DFT results

[optB88-vdW//rev-vdW-DF2] the reaction BHF* → BF* + H* on Mo(111) (remark: the same calculation in rev-vdW-DF2 missed its lab check): activation barrier from the adsorbed reactant = 0.20 eV
[optB88-vdW//rev-vdW-DF2] the reaction NH3* → NH2* + H* on Ru(0001) precovered with 9.8 NH per nm², 1.02 nm² cell (remark: the same calculation in rev-vdW-DF2 missed its lab check on clean surfaces' barriers; the layer rearranges into a higher form than its reference, and a lower one may exist): activation barrier from the adsorbed reactant = 1.35 eV, reverse activation barrier from the separately adsorbed products = 0.89 eV, energy of the transition state relative to the gas-phase reactant = 0.84 eV, energy of the transition state less that on the clean surface, both relative to the gas = 0.73 eV